When Mo(Zr) in ZrPd5As (P4/mmm) (site fraction 1/4) is calculated with DFT (r2SCAN), the substitutional energy is 3.62 eV. We ran SevenNet-0 (machine-learned potential) on Cu(Pt) in Ca2PtAu (Amm2) (site fraction 1/6) and found that its substitutional energy is 1.29 eV. When vanadium substituting for Hf in HfTi3Al2 (P-3m1) (site fraction 1/6) is calculated with MACE-MPA-0 (machine-learned potential), the substitutional energy is 0.67 eV. We ran PET-MAD-S 1.6 (machine-learned potential) on Ga(Sn) (site 2 of 2) in TiPd12Sn3 (P4/mmm) (site fraction 1/6) and found that its substitutional energy is -0.02 eV. We ran DFT (LDA) on Si(Al) in AuAlS2 (Ibam) (site fraction 1/8) (remark: doubtful: it includes the strain energy of another functional's geometry) and found that its substitutional energy is 2.61 eV. When Sr(Zr) in Co2ZrSi2 (I4/mmm) (site fraction 1/5) is calculated with vdW-DF2 (remark: doubtful: it includes the strain energy of another functional's geometry), the substitutional energy is 1.40 eV. We ran MACE-MPA-0 (machine-learned potential) on Si substituting for Co in D019 WCo3 (P63/mmc) (1 in 18) and found that its substitutional energy is -0.41 eV. We ran DFT-PBEsol on Cd(Al) (site 3 of 3) in Ga2Al3BAs6 (Cm) (site fraction 1/18) and found that its substitutional energy is 1.21 eV. We ran DFT (r2SCAN) on In substituting for Ga (4-fold site) in BaAu2Ga2 (P4/nmm) (1 in 16) and found that its substitutional energy is -0.02 eV. We ran DFT (r2SCAN) on Cd(Cr) in TaCr2 (Fd-3m) (site fraction 1/16) and found that its substitutional energy is 2.03 eV. We ran DFT (LDA) on Cl substituting for Br (site 2 of 2) in KTl2Br3 (C2/m) (1 in 15) (remark: doubtful: it includes the strain energy of another functional's geometry) and found that its substitutional energy is -0.17 eV. We ran r2SCAN+rVV10 on Cl substituting for S in MgHgS2 (I-42d) (1 in 16) and found that its substitutional energy is 0.23 eV. We ran DFT-PBEsol on Pb(Rh) in B2 RhAl (Pm-3m) (site fraction 1/16) and found that its substitutional energy is 5.64 eV. We ran DFT (r2SCAN) on Tl(In) in MgIn2Ga2 (P4/mbm) (site fraction 1/12) and found that its substitutional energy is 0.23 eV. When As(Se) in Cu2HgGeS3Se (Cm) (site fraction 1/4) is calculated with hybrid DFT (HSE06) (remark: doubtful: it includes the strain energy of another functional's geometry), the substitutional energy is 1.50 eV. We ran hybrid DFT (HSE06) on Se substituting for S (site 1 of 2) in SnS (P4/m) (1 in 16) (remark: doubtful: it includes the strain energy of another functional's geometry) and found that its substitutional energy is 0.02 eV. When Cd(Al) (site 1 of 2) in Ti2Ru5Al3 (P-1) (site fraction 1/9) is calculated with hybrid DFT (HSE06), the substitutional energy is 3.32 eV. When Pb substituting for Li (3-fold site) in Li2TiTeO6 (R3) (1 in 8) is calculated with DFT-PBEsol, the substitutional energy is 4.03 eV. When Nb substituting for Sn in BeSnPAs (I212121) (1 in 8) is calculated with DFT (r2SCAN), the substitutional energy is 0.87 eV. We ran DFT (r2SCAN) on Ni(Pd) in Sc2RhPd (P4/mmm) (site fraction 1/8) and found that its substitutional energy is 0.98 eV. When Nb(Ti) in TiGa6 (P63/mmc) (site fraction 1/6) is calculated with DFT-PBEsol, the substitutional energy is 0.58 eV. We ran DFT (r2SCAN) on Lu(Sc) (site 2 of 2) in Sc6GeSe2S3 (C2/m) (site fraction 1/18) and found that its substitutional energy is 0.02 eV. We ran SCAN+rVV10 on Al(Pb) (site 2 of 2) in Pb4CdTe5 (C2/m) (site fraction 1/12) (remark: doubtful: it includes the strain energy of another functional's geometry) and found that its substitutional energy is 0.59 eV. When Sn(Si) in MgPtSi (Pnma) (site fraction 1/16) is calculated with r2SCAN+D3(BJ)+SOC (remark: doubtful: it includes the strain energy of another functional's geometry), the substitutional energy is 0.76 eV.